RPBE run on MgPdIn₃(100) slab in P2₁/c, no. 14 (remark: on the second side of (100), next to In and Mg) finished: activation barrier Ea for dissociating gaseous N₂ on the surface, calculated with the RPBE functional = 3.84 eV, final-state energy EFS for N₂ dissociation (adjacent fragments, RPBE) = 2.55 eV, DFT-RPBE transition state energy for dissociative chemisorption of N₂ = 3.838 eV
RPBE run on YNb2Ga4 in I4/mmm, (101) surface (remark: on (101), next to Ga, Nb and Y) finished: activation barrier Ea for dissociating gaseous N₂ on the surface, calculated with the RPBE functional = 1.45 eV, RPBE energy barrier for N₂ dissociation from the molecularly adsorbed state = 1.94 eV, DFT-RPBE transition state energy for dissociative chemisorption of N₂ = 1.45 eV, final-state energy EFS for N₂ dissociation (adjacent fragments, RPBE) = -0.32 eV
RPBE run on Mn11Ge8 in Pnma, (001) surface (remark: on (001), next to Ge and Mn) finished: activation barrier Ea for dissociating gaseous N₂ on the surface, calculated with the RPBE functional = 1.39 eV, RPBE energy barrier for N₂ dissociation from the molecularly adsorbed state = 1.62 eV, DFT-RPBE transition state energy for dissociative chemisorption of N₂ = 1.386 eV, final-state energy EFS for N₂ dissociation (adjacent fragments, RPBE) = 0.92 eV
RPBE run on Mn₃Fe(110) slab in Pmmm, no. 47 (remark: on (110), next to Mn) finished: activation barrier Ea for dissociating gaseous N₂ on the surface, calculated with the RPBE functional = 0.43 eV